Calculations on the (110) surface plane of tetragonal Sr₂CaTi₃O₉ (space group P4/mmm) with band alignment (HSE06, as a correction to r2SCAN+rVV10) (remark: the crystal distorts in a learned potential) yield a limiting margin for splitting neutral water by HSE06 at the most stable face of 0.22 eV. With HSE06 with 15% exact exchange, we obtain for monoclinic Ti₇NbS₂₄ (space group Cm) (share: 15) a band gap by HSE06 with 15% exact exchange of 0.00 eV. With r2SCAN, we obtain for Li6Pt2Sn (space group R-3m) a net moment of 0.00 μB/atom. Calculations on the (031) surface plane of orthorhombic Rb₂Hg₃Se₄ (space group Ibam) with r2SCAN+rVV10 yield a surface energy of 0.32 J/m2. Calculations on the (105) surface plane of tetragonal Fe₃Co₂ (space group I4/mmm) with r2SCAN yield a work function of 4.91 eV. With r2SCAN, we obtain for monoclinic CuCd₂AlSeS₃ (space group Cm) an energy of formation of -0.83 eV/atom. Calculations on monoclinic Sr₅YO₆ (space group C2/m) with r2SCAN yield an energy of formation of -2.98 eV/atom. Calculations on Pt2Ge (space group I4/mmm) with r2SCAN yield a volume of 16.6 Å³/atom. With HSE06+D3, we obtain for defect chalcopyrite cadmium gallium telluride an energy of formation of -0.43 eV/atom. Calculations on orthorhombic InAsO₃ (space group Pnma) with HSE06+D3 yield a theoretical band gap of 3.42 eV. With r2SCAN+rVV10, we obtain for Sr3Au2 (space group R-3) a bulk modulus of 32 GPa. Calculations on orthoferrite YFeO₃ with HSE06 yield a theoretical band gap of 3.63 eV. As measured, it has a band gap of 2.6 eV. Calculations on the (010) surface plane of monoclinic Zn₂BeO₃ (space group Cc) with r2SCAN+rVV10 yield an ionization energy of 6.60 eV. With r2SCAN, we obtain for monoclinic NaGdMgWO₆ (space group P2₁) a largest atomic moment of 6.86 μB, a magnetisation of 0.00 T and a lead of parallel spins over the best other order of -1 meV per magnetic atom. With r2SCAN, we obtain for monoclinic ScNbO₂ (space group P2₁/m) an energy of formation of -2.76 eV/atom. Calculations on the (100) surface plane of monoclinic ordered Sr₀.₁₂₅Ca₀.₈₇₅VO₂ (space group C2) with r2SCAN yield a surface energy of 1.50 J/m2.